sX-LDA predicts that a (1 1 0)-oriented surface of Fr3FeF6 (No. 225) (13.5-Å-thick slab) has a calculated VBM–CBM gap of 6.78 eV.
GAM predicts that a (1 0 0)-oriented surface of GaAl4P2As3 (No. 119) (4.0-Å-thick slab) has an electron affinity χ of 3.33 eV.
rVV10 predicts that a 2D form of ScIBr (No. 11) (number of layers: 2) has a WF of 3.51 eV.
HISS+SOC gives a sheet of In2Ga2Se3Te (remark: doubtful) an electron affinity χ of 4.19 eV.
DFT-PBEsol predicts that a neutral vacant Zn site (Va_Zn) (site 3 of 3) in Mg2CdZn3O6 (No. 6) (24 atoms per supercell, pure elements as reference) has a formation energy E_f of 5.89 eV.
DFT-r2SCAN gives Ca4MnHgO6 (No. 12) an E_f of -2.51 eV atom⁻¹.
DFT-HSE06 predicts that a (1 0 0)-oriented surface of Sr3Ga4 (No. 71) (10.7-Å-thick slab) has a calculated VBM–CBM gap of 0.00 eV.
DFT-PBEsol gives a (1 0 0)-oriented surface of Ru2CuAl3 (No. 51) (10.4-Å-thick slab) an electronic DOS in a window of about ±0.2 eV centered on the Fermi energy of 0.685 states/eV per atom.
PBEsol+D3(BJ) gives a (0 1 0)-oriented surface of InAlPSb (No. 9) (4.2-Å-thick slab) an electron affinity χ of 3.52 eV.
r²SCAN+rVV10 predicts that a Pd substitutional on Rh (Pd_Rh) in ScRhGa5 (No. 123) (1 of 4 replaced) has a substitution energy E_sub of 0.55 eV.
r²SCAN+D4 gives a (10-11)-oriented surface of Ag2Cu3 (No. 166) (7.0-Å-thick slab) a WF of 4.28 eV.
DFT (LDA) predicts that a (1 1 0)-oriented surface of AgHS (No. 40) (4.3-Å-thick slab) has an ionization energy of 5.33 eV.